DFT results

When a two-dimensional (2D) nanosheet of La2GeBr2 is calculated with PBEsol, the electron affinity is 4.31 eV.

We ran PBE+D3(BJ) on a two-dimensional (2D) nanosheet of InGaS2 (+1.5% in-plane uniaxial strain perpendicular to the shortest lattice vector) (remark: doubtful) and found that its electron affinity is 4.27 eV.

We ran revPBE on a two-dimensional (2D) nanosheet of ZrSe2 (zirconium(IV) selenide) and found that its electron affinity is 5.02 eV.

We ran PBE+D3 on a two-dimensional (2D) nanosheet of Sb2STe2 (remark: doubtful) and found that its electron affinity is 5.37 eV.